La3Rh4In4 (Immm) was studied in r²SCAN, where its color coordinate L* equals 79, its CIELAB red-green coordinate a* equals 1, its color parameter b* equals 1 and its CIELAB chroma equals 1. Within HSE06, K<sub>2</sub>MnW<sub>3</sub>O<sub>12</sub> (R-3m) is found to have a magnitude of the largest Mn magnetic moment within atomic spheres of 2.54 μB. SrLaIr<sub>2</sub>Ga<sub>2</sub> (P-3m1) was studied in r²SCAN, where its shear modulus μ equals 14.3 GPa, its Young's modulus (Y) equals 40.7 GPa, its transverse contraction ratio equals 0.42, its crystallographic density D<sub>x</sub> equals 9.03 g/cm^3, its modulus of hydrostatic compression equals 75.3 GPa and its universal anisotropy index A^U equals 4.3. Within r²SCAN, Ba<sub>3</sub>YHf<sub>2</sub>O<sub>9</sub> (P-3m1) is found to have a number of electrons in occupied 5p states per Ba atom of 5.9, a centroid of the occupied Ba 5p PDOS (E<sub>F</sub> = 0) of -10.73 eV, a number of electrons in occupied 4d states per Y atom of 1.3, a centroid of the occupied Y 4d PDOS (E<sub>F</sub> = 0) of -2.12 eV, a number of electrons in occupied 5d states per Hf atom of 1.8 and a centroid of the occupied Hf 5d PDOS (E<sub>F</sub> = 0) of -2.56 eV. Within r²SCAN+rVV10, K<sub>4</sub>Ac<sub>3</sub>NpTe<sub>8</sub> (R-3m) is found to have a volume of 39.8 Å3/atom. Within r²SCAN+rVV10, BaCaCuTe<sub>3</sub> (Cmcm) is found to have a density of electronic states at ε<sub>F</sub> of 0.53 per eV per atom. Within r²SCAN, CaHfRh (P4/nmm) is found to have a calculated band gap in the presence of spin-orbit coupling of 0.00 eV. Within r²SCAN, Ag<sub>5</sub>Zn (P-62m) is found to have a principal EFG component V<sub>zz</sub> at the Zn site of -0.21 ×10²¹ V/m², an asymmetry parameter of the electric field gradient at Zn of 0.00, a magnitude of the Zn quadrupole coupling constant of 0.615 MHz and a highest nuclear quadrupole resonance frequency of zinc of 0.184 MHz. Within r²SCAN shifted to the HSE06 gap, Mg<sub>2</sub>InPaO<sub>6</sub> (R3) is found to have a zero-frequency electronic refractive index of 1.92, a high-frequency dielectric constant ε<sub>∞</sub> of 3.69, an optical constant n at 589 nm of 1.95, a long-wavelength refractive-index anisotropy of 0.013, a birefringence value (Δn) at λ = 589 nm of 0.013 and a V<sub>d</sub> of 41. Ba<sub>2</sub>MgGa<sub>4</sub>Ge<sub>3</sub> (P-4m2) was studied in r²SCAN, where its shear modulus μ equals 22.3 GPa, its Young's modulus (Y) equals 58.2 GPa, its transverse contraction ratio equals 0.30, its crystallographic density D<sub>x</sub> equals 5.62 g/cm^3, its modulus of hydrostatic compression equals 49.5 GPa and its universal anisotropy index A^U equals 1.3. Ca2Pd5Zn2Ga (P4/mbm) was studied in r²SCAN, where its Ca 3d contribution to N(E<sub>F</sub>) in states per eV per Ca atom equals 0.22, its Pd 4d contribution to N(E<sub>F</sub>) in states per eV per Pd atom equals 0.16, its Zn 3d contribution to N(E<sub>F</sub>) in states per eV per Zn atom equals 0.006, its Ga 4s contribution to N(E<sub>F</sub>) in states per eV per Ga atom equals 0.085 and its Ga 4p contribution to N(E<sub>F</sub>) in states per eV per Ga atom equals 0.63. Within r²SCAN+rVV10, KInSe2 (C2/c) is found to have an E<sub>form</sub> of -1.10 eV atom⁻¹.